At the HSE level, Fr3CuAg2Bi2 in P-1, No. 2 (P-1 ordered phase, 33% dissimilar pairs) shows a calculated band gap of 1.4 eV.
At the EAM (force field) level, MgPd4Pt4 in I4/mmm shows a G_Hill of 53.31 GPa, a polycrystalline Young's modulus (Hill) of 148.2 GPa, an elastic modulus C11 of 304.7 GPa, an elastic modulus C12 of 165.1 GPa, an elastic modulus C13 of 204.6 GPa and an elastic modulus C33 of 268.8 GPa.
According to GGA-PBEsol, Sn4Cd2S3Te3 in Pm has an avg. NN distance at the Cd site (6 neighbors) of 2.918 Å.
At the r²SCAN level, ordered TiSi0.5Ge0.5 in C2/m, No. 12 (biaxially strained by +0.5% in the (100) plane) shows an electronic density of states near the Fermi level (within about 0.2 eV) of 0.515 states/eV per atom.
At the r²SCAN level, Ru2NiCu5 in C2/m, No. 12 shows a d_min(Ni–first shell) of 2.443 Å and a maximum first-shell Ni–neighbour separation r_max of 2.986 Å.
At the LDA level, Hf3SSe5 in P31m, No. 157 (remark: doubtful: the gap is so narrow that the bands may be crossed or inverted) shows a calculated band gap of 0.1 eV.
According to GGA-PBEsol, UB12 in Fm-3m, No. 225 has an electronic density of states near the Fermi level (within about 0.4 eV) of 0.334 states/eV per atom.
At the r²SCAN level, Cs2NaIrCl6 in Fm-3m, No. 225 shows an electron effective mass m* of 0.72 m_0.
At the GGA-PBEsol level, LaInH6 in R-3m, No. 166 shows a lowest zone-center optical phonon frequency (negative if imaginary) of 111.4 1/cm.
According to GGA-PBEsol, Fe3As2O8 in P-1 has a net spin moment of 0.9 μB/atom.
At the LDA level, K2SnBr6 in Fm-3m (on the lattice of K2SnCl6) shows an electron effective mass m* of 0.18 m_0.
At the r²SCAN level, IrCo3Ni in Imm2, No. 44 shows an electronic density of states near the Fermi level (within about 0.4 eV) of 1.013 states/eV per atom, a G_Hill of 103.3 GPa, a polycrystalline Young's modulus (Hill) of 268.2 GPa, a largest atomic spin magnetic moment of 2.017 μ_B, a ν (Hill average) of 0.299 and a polycrystalline longitudinal elastic wave velocity v_l of 5.413 km s⁻¹.
According to PBEsol+D3, Hg5ZnSe5Te in Pmm2 has a ΔH_f of -0.2 eV per atom.
At the HSEsol level, CoPtFe6 in P-6m2, No. 187 (remark: not the ground state) shows an electronic density of states near the Fermi level (within about 0.2 eV) of 0.443 states/eV per atom, an electron spin polarization in an energy window around E_F of -57.05 % and a largest atomic spin magnetic moment of 3.212 μ_B.
At the GGA-PBEsol level, MgGa2S2Se2 in P1, No. 1 shows a bulk elastic modulus of 38 GPa.
At the r²SCAN level, Cr7Pb in I4/mmm, No. 139 (lattice fixed to that of Cr7Ga) (remark: doubtful) shows an elastic modulus C13 of 84.67 GPa, an elastic modulus C33 of 267.3 GPa, an elastic modulus C44 of 121.5 GPa, a largest atomic spin magnetic moment of 3.088 μ_B, a ν (Hill average) of 0.179 and a polycrystalline longitudinal elastic wave velocity v_l of 5.553 km s⁻¹.
According to SevenNet-l3i5 (machine-learned potential), Pd2Cu5 in C2/c, No. 15 (remark: without LO-TO splitting) has an ω_max(Γ) of 239 1/cm.
At the SCAN level, TiMoN2 in P-3m1, No. 164 shows an electronic density of states near the Fermi level (within about 0.2 eV) of 0.323 states/eV per atom.
According to r²SCAN, NiCr2SnO6 in R3, No. 146 (biaxially strained by +0.75% in the (11-20) plane) has a V/N of 10 Å³ per atom.
According to r²SCAN, Fe2NiB in I-4, No. 82 ([001] axis strained by +1%, remaining dimensions unchanged) has a net spin moment of 1.4 μB/atom.
According to MACE-MPA-0 (machine-learned potential), TaFe4Au in F-43m, No. 216 has a bulk elastic modulus of 192 GPa.
According to LDA, TiCo5 in F-43m, No. 216 ((001) biaxial strain, ε_∥ = +2.25%, ε_⊥ = 0) has an electronic density of states near the Fermi level (within about 0.2 eV) of 1.367 states/eV per atom, an electron spin polarization in an energy window around E_F of -63.54 %, a largest atomic spin magnetic moment of 1.654 μ_B, a magnetocrystalline anisotropy per atom (positive favours an easy axis over an easy plane) of -0.016 meV per atom, a magnetocrystalline anisotropy energy density (positive for an easy axis) of -0.227 MJ/m³ and a m_L (most magnetic element) of 0.066 μ_B.
At the EV93 level, Cs2SiS3 in C2/m (+2% uniaxial strain along [100]) shows an electron effective mass m* of 1.49 m_0.
According to HSE, CoRh6Ni in I4/mmm (on the lattice of CoRh6Pt) has a calculated band gap of 0.0 eV.